| formula | space group | case | theory | result | experiment |
|---|---|---|---|---|---|
| AgLi2PS4 | I-42m | - | hybrid DFT (HSE06) | lattice constant a 5.608 Å; lattice constant c 10.19 Å; density 2.912 g/cm³; mean distance to the nearest neighbour 2.211 Å; shortest distance from Ag to its first shell of neighbours 2.615 Å; longest distance from Ag to its first shell of neighbours 2.615 Å | - |
| KF2 | I4/mmm | - | DFT (r2SCAN) | lattice constant a 3.638 Å; lattice constant c 7.372 Å; density 2.624 g/cm³; mean distance to the nearest neighbour 2.209 Å; mean distance from K to its 10 nearest neighbours 2.743 Å | - |
| Ga3NPAs | P3m1 | at 10 GPa | DFT-PBEsol | lattice constant a 3.562 Å; lattice constant c 8.914 Å; density 5.578 g/cm³; mean distance to the nearest neighbour 2.123 Å; shortest distance from P to its first shell of neighbours 2.242 Å; longest distance from P to its first shell of neighbours 2.251 Å | - |
| Hg4SSeTe2 | I-42m | +2.4% uniaxial strain along [110] | DFT (r2SCAN) | lattice constant a 6.410 Å; lattice constant c 12.34 Å; density 7.654 g/cm³; mean distance to the nearest neighbour 2.676 Å; shortest distance from Hg to its first shell of neighbours 2.609 Å; longest distance from Hg to its first shell of neighbours 2.822 Å | - |
| 1T-HfSe2 | P-3m1 | -3.6% biaxial strain in the (0001) plane | r2SCAN+D3(BJ) | lattice constant a 3.616 Å; lattice constant c 6.298 Å; density 7.832 g/cm³; mean distance to the nearest neighbour 2.638 Å; shortest distance from Se to its first shell of neighbours 2.638 Å; longest distance from Se to its first shell of neighbours 2.638 Å | unstrained HfSe2 (CdI2 type, P-3m1): a = 3.748 Å; unstrained HfSe2 (P-3m1): density 7.46 g/cm³ |
| MgTiN2 | R-3m | at 4.5 GPa | hybrid DFT (HSE06) | lattice constant a 2.980 Å; lattice constant c 14.79 Å; density 4.388 g/cm³; mean distance to the nearest neighbour 2.088 Å; shortest distance from N to its first shell of neighbours 2.058 Å; longest distance from N to its first shell of neighbours 2.178 Å | - |
| CuGaSe2 | P3m1 | - | DFT (r2SCAN) | lattice constant a 3.965 Å; lattice constant c 6.497 Å; density 5.468 g/cm³; mean distance to the nearest neighbour 2.377 Å | CuGaSe2 (chalcopyrite, I-42d): density 5.56 g/cm³ |
| CdHg4SSe4 | Imm2 | - | DFT-PBEsol | lattice constant a 4.301 Å; lattice constant b 4.302 Å; lattice constant c 30.24 Å; density 7.495 g/cm³; mean distance to the nearest neighbour 2.618 Å | - |
| In3Al2AsSb4 | R3m | at 0.5 GPa | DFT (r2SCAN) | lattice constant a 4.452 Å; lattice constant c 54.43 Å; density 5.121 g/cm³; mean distance to the nearest neighbour 2.664 Å; shortest distance from Al to its first shell of neighbours 2.452 Å; longest distance from Al to its first shell of neighbours 2.702 Å | - |
| Sc2HfIr2 | P-3m1 | - | DFT (r2SCAN) | lattice constant a 4.475 Å; lattice constant c 5.680 Å; density 11.01 g/cm³; mean distance to the nearest neighbour 2.759 Å; shortest distance from Sc to its first shell of neighbours 2.790 Å; longest distance from Sc to its first shell of neighbours 3.244 Å | - |
| ordered RhGa0.25Al0.75 | P4/mmm | - | DFT (r2SCAN) | lattice constant a 4.218 Å; lattice constant c 5.968 Å; density 8.792 g/cm³; mean distance to the nearest neighbour 2.582 Å | - |
| TiMo3S2Se6 | P3m1 | -4.5% biaxial strain in the (0001) plane | r2SCAN+D3(BJ) | lattice constant a 3.156 Å; lattice constant c 26.03 Å; density 6.458 g/cm³; mean distance to the nearest neighbour 2.461 Å; shortest distance from Ti to its first shell of neighbours 2.489 Å; longest distance from Ti to its first shell of neighbours 2.493 Å | - |
| In4GaAsSb4 | Imm2 | +1.2% biaxial strain in the (001) plane | DFT (r2SCAN) | lattice constant a 4.570 Å; lattice constant b 4.570 Å; lattice constant c 31.51 Å; density 5.505 g/cm³; mean distance to the nearest neighbour 2.752 Å; shortest distance from Sb to its first shell of neighbours 2.707 Å | - |
| Ti2PtPdGa2 | P-6m2 | - | DFT (r2SCAN) | lattice constant a 4.382 Å; lattice constant c 5.472 Å; density 9.796 g/cm³; mean distance to the nearest neighbour 2.595 Å | - |
| ScAl2N3 | I-4m2 | +1% uniaxial strain along [001] | DFT (r2SCAN) | lattice constant a 3.190 Å; lattice constant c 13.83 Å; density 3.325 g/cm³; mean distance to the nearest neighbour 1.944 Å; shortest distance from Al to its first shell of neighbours 1.916 Å; longest distance from Al to its first shell of neighbours 1.918 Å | - |
| CuHg2InSe4 | Cm | - | DFT-PBEsol | lattice constant a 15.61 Å; lattice constant b 4.199 Å; lattice constant c 7.245 Å; density 7.068 g/cm³; mean distance to the nearest neighbour 2.507 Å; β of the conventional cell 117.6 ° | - |